First-principles data

Within DFT-HSE06, Bi$_{12}$RhTa$_2$IO$_{28}$ (P1) is found to have a calculated band gap of 1.95 eV.